Calculated properties

Compound & Space group & Functional & Remark & Magnetic moment [μ_B/atom] \\
\hline
NaInSe2 & No. 122 & r²SCAN+rVV10 & - & 0.00 \\
Zr5Rh3 & No. 193 & r²SCAN & - & 0.00 \\
BaCrTe2 & No. 59 & r²SCAN+rVV10 & - & 1.00 \\
Bi3TeBr & R3m & rev-vdW-DF2 & - & 0.00 \\
KAs3O4Cl2 & No. 1 & r²SCAN+rVV10 & - & 0.00 \\
TaCuB4 & No. 38 & r²SCAN & - & 0.00 \\
Ca2ScTaO6 & No. 146 & r²SCAN & - & 0.00 \\
Tm4Ni2InGe4 & No. 12 & r²SCAN & 4f moments left out & 0.00 \\